DFT results

DFT-HSE06 predicts that Ba2TcO4 (space group I4/mmm) has a net magnetic moment μ of 0.00 μB/atom.